{"formula": "a-SiH (atomic ratio Si:H = 92:8, 2.391 g/cm3)", "xc": "r2SCAN+rVV10", "remark": "a learned potential made the glass", "Young's modulus [GPa]": 115.505, "mean coordination": 4.005, "mean bond length [Å]": 2.330, "formation energy [eV/atom]": 0.259, "pressure [GPa]": 4.042}